Computed values

We ran BEEF-vdW on the (11-20) surface of RuAgCu2 in #156 (4.0 Å thick) (remark: doubtful: it includes the strain energy of another functional's geometry) and found that its surface formation energy is 1.40 J/m^2.
When the (11-20) surface of In2Ga2BAs5 in #160 (6.0 Å thick) is calculated with DFT (LDA) (remark: doubtful: it includes the strain energy of another functional's geometry), the surface formation energy is 0.51 J/m^2.
When the (110) surface of Pt5Au in P4/mmm (3.9 Å film) is calculated with r²SCAN+SOC (remark: doubtful: it includes the strain energy of another functional's geometry), the surface formation energy is 1.91 J/m^2.
When the (010) surface of NiSn2 in #62 (6.0 Å thick) is calculated with PET-OMat-S (machine-learned potential), the surface formation energy is 0.63 J/m^2.
When the (010) surface of In3GaPSb3 in #8 (6.6 Å thick) is calculated with DFT-HSE06 (remark: doubtful: it includes the strain energy of another functional's geometry), the surface formation energy is 0.49 J/m^2.
We ran r²SCAN+rVV10 on the (110) surface of V3SiC in #63 (5.8 Å thick) and found that its surface formation energy is 3.29 J/m^2.
When the (10-10) surface of CoAl6Ge2 in #189 (23.0 Å thick) is calculated with DFT (LDA) (remark: doubtful: it includes the strain energy of another functional's geometry), the surface formation energy is 0.95 J/m^2.
When the (11-20) surface of CoPd4Ni3 in #156 (3.9 Å thick) is calculated with DFT-r2SCAN, the surface formation energy is 1.86 J/m^2.
When the (010) surface of Mg2Cd2HgS5 in #8 (8.2 Å thick) is calculated with PBEsol+D3(BJ) (remark: doubtful: it includes the strain energy of another functional's geometry), the surface formation energy is 0.66 J/m^2.
We ran DFT-r2SCAN on the (001) surface of MnPt2Zn8 in #71 (10.5 Å thick) (remark: not the ground state) and found that its surface formation energy is 1.54 J/m^2.
We ran r²SCAN+SOC on the (100) surface of YTi2Ir2 in #139 (8.4 Å thick) and found that its surface formation energy is 1.91 J/m^2.
When the (110) surface of Cr2Mn3Al in #123 (4.0 Å thick) is calculated with MACE-MPA-0 (machine-learned potential), the surface formation energy is 2.17 J/m^2.
We ran AM05 on the (010) surface of HfNbTi2O8 in #65 (10.0 Å thick) (remark: doubtful: it includes the strain energy of another functional's geometry) and found that its surface formation energy is 0.65 J/m^2.
When the (001) surface of CmAs in #225 (8.7 Å thick) is calculated with DFT-r2SCAN, the surface formation energy is 0.75 J/m^2.
When the (010) surface of GeSiCSn in #25 (13.2 Å thick) is calculated with BEEF-vdW (remark: doubtful: it includes the strain energy of another functional's geometry), the surface formation energy is 0.99 J/m^2.
We ran SCAN+rVV10 on the (100) surface of Nb2WTiO8 in #65 (10.2 Å thick) (remark: doubtful: it includes the strain energy of another functional's geometry) and found that its surface formation energy is 1.23 J/m^2.
We ran DFT-r2SCAN on the (11-20) surface of SrCa2Zn2Ga2 in #166 (11.2 Å thick) and found that its surface formation energy is 0.92 J/m^2.
We ran DFT-PBEsol on the (100) surface of Ca2CdAsSb in Cmc21 (6.6 Å film) and found that its surface formation energy is 0.85 J/m^2.
When the (100) surface of TaMoO4 in #109 (3.4 Å thick) is calculated with mBEEF (remark: doubtful: it includes the strain energy of another functional's geometry), the surface formation energy is 1.36 J/m^2.
When the (110) surface of CoSn4 in #142 (8.7 Å thick) is calculated with HSE12 (remark: doubtful: it includes the strain energy of another functional's geometry), the surface formation energy is 0.71 J/m^2.
When the (11-20) surface of Sc2SbTe in #194 (10.2 Å thick) is calculated with PET-OMat-S (machine-learned potential), the surface formation energy is 0.82 J/m^2.
When the (110) surface of ordered Mg0.5Cd0.5Te in #26 (7.9 Å thick) is calculated with DFT-r2SCAN, the surface formation energy is 0.29 J/m^2.
When the (110) surface of CaY2Ru in #123 (12.0 Å thick) is calculated with OFR2 (remark: doubtful: it includes the strain energy of another functional's geometry), the surface formation energy is 0.99 J/m^2.
When the (110) surface of Sc2RuPd in #123 (9.1 Å thick) is calculated with DFT-HSE06 (remark: doubtful: it includes the strain energy of another functional's geometry), the surface formation energy is 1.88 J/m^2.